Calculated properties

Q: What does DFT-PBEsol give for GaAl3Sb3As [Pmm2]?
A: The empirical Vickers hardness estimate is 4.737 GPa, the longitudinal wave speed c_L in a polycrystal is 4.688 km s⁻¹, the polycrystalline transverse sound velocity is 2.648 km s⁻¹ and the Debye temperature from elastic constants is 290.8 K.

As measured, Al0.5Ga0.5Sb (alloy, F-43m) has a Knoop hardness of 335 kgf/mm², or 3.29 GPa (polycrystal).
Q: What does DFT-r2SCAN give for GaAlSb2 (gallium aluminum antimonide) [I-42d]?
A: The empirical Vickers hardness estimate is 5.068 GPa, the longitudinal wave speed c_L in a polycrystal is 4.546 km s⁻¹, the polycrystalline transverse sound velocity is 2.635 km s⁻¹ and the Debye temperature from elastic constants is 282.7 K.

Q: What does DFT-PBEsol give for InAl2GaSb4 [I-4]?
A: The empirical Vickers hardness estimate is 4.102 GPa, the longitudinal wave speed c_L in a polycrystal is 4.170 km s⁻¹, the polycrystalline transverse sound velocity is 2.336 km s⁻¹ and the Debye temperature from elastic constants is 248.4 K.

Q: What does DFT-PBEsol give for Al3In2NAs4 [Imm2]?
A: The empirical Vickers hardness estimate is 5.532 GPa, the longitudinal wave speed c_L in a polycrystal is 5.087 km s⁻¹, the polycrystalline transverse sound velocity is 2.771 km s⁻¹ and the Debye temperature from elastic constants is 329.8 K.

Q: What does DFT-PBEsol give for Al4SbAs3 [P-43m]?
A: The empirical Vickers hardness estimate is 5.459 GPa, the longitudinal wave speed c_L in a polycrystal is 5.439 km s⁻¹, the polycrystalline transverse sound velocity is 3.054 km s⁻¹ and the Debye temperature from elastic constants is 349.2 K.

Q: What does PET-OMat-S (machine-learned potential) give for InB3N4 [P-43m]?
A: The empirical Vickers hardness estimate is 18.05 GPa, the longitudinal wave speed c_L in a polycrystal is 8.945 km s⁻¹, the polycrystalline transverse sound velocity is 4.810 km s⁻¹ and the Debye temperature from elastic constants is 794.0 K.

Q: What does DFT-PBEsol give for Ga3AlSbP2N [Pmm2]?
A: The empirical Vickers hardness estimate is 6.556 GPa, the longitudinal wave speed c_L in a polycrystal is 5.420 km s⁻¹, the polycrystalline transverse sound velocity is 3.010 km s⁻¹ and the Debye temperature from elastic constants is 375.4 K.

Task: estimate the DFT-PBEsol result for B8As7P [P3m1].
Answer: empirical Vickers hardness estimate 20.13 GPa, longitudinal wave speed c_L in a polycrystal 8.034 km s⁻¹, polycrystalline transverse sound velocity 5.166 km s⁻¹ and Debye temperature from elastic constants 712.1 K

Q: What does DFT-PBEsol give for Al2In2P2AsSb [P1]?
A: The empirical Vickers hardness estimate is 4.976 GPa, the longitudinal wave speed c_L in a polycrystal is 4.951 km s⁻¹, the polycrystalline transverse sound velocity is 2.724 km s⁻¹ and the Debye temperature from elastic constants is 307.7 K.

Q: What does DFT-PBEsol give for Si7C5 [P31m]?
A: The empirical Vickers hardness estimate is 21.61 GPa, the longitudinal wave speed c_L in a polycrystal is 11.11 km s⁻¹, the polycrystalline transverse sound velocity is 6.856 km s⁻¹ and the Debye temperature from elastic constants is 992.7 K.

Task: estimate the DFT-PBEsol result for Al3GaP2Sb2 [C2].
Answer: empirical Vickers hardness estimate 5.618 GPa, longitudinal wave speed c_L in a polycrystal 5.486 km s⁻¹, polycrystalline transverse sound velocity 3.087 km s⁻¹ and Debye temperature from elastic constants 353.3 K

Q: What does DFT-PBEsol give for Sn2Ge4Si3C3 [P1] (remark: doubtful: it relaxed to a cell whose proportions differ from the given one's by over 8%)?
A: The empirical Vickers hardness estimate is 7.255 GPa, the longitudinal wave speed c_L in a polycrystal is 5.539 km s⁻¹, the polycrystalline transverse sound velocity is 3.095 km s⁻¹ and the Debye temperature from elastic constants is 392.3 K.

Task: estimate the DFT-PBEsol result for In2Ga3AlP2As4 [P1].
Answer: empirical Vickers hardness estimate 5.652 GPa, longitudinal wave speed c_L in a polycrystal 4.921 km s⁻¹, polycrystalline transverse sound velocity 2.768 km s⁻¹ and Debye temperature from elastic constants 320.4 K

Q: What does DFT-PBEsol give for Ga2AlIn4P7 (gallium aluminum indium phosphide) [Imm2]?
A: The empirical Vickers hardness estimate is 5.837 GPa, the longitudinal wave speed c_L in a polycrystal is 5.373 km s⁻¹, the polycrystalline transverse sound velocity is 2.985 km s⁻¹ and the Debye temperature from elastic constants is 347.9 K.

Q: What does DFT-PBEsol give for InAlGaP3 (indium aluminum gallium phosphide) [Cc]?
A: The empirical Vickers hardness estimate is 6.426 GPa, the longitudinal wave speed c_L in a polycrystal is 5.932 km s⁻¹, the polycrystalline transverse sound velocity is 3.320 km s⁻¹ and the Debye temperature from elastic constants is 393.7 K.

Q: What does DFT-PBEsol give for InAl3AsPSb2 [Cm]?
A: The empirical Vickers hardness estimate is 4.497 GPa, the longitudinal wave speed c_L in a polycrystal is 4.815 km s⁻¹, the polycrystalline transverse sound velocity is 2.633 km s⁻¹ and the Debye temperature from elastic constants is 293.8 K.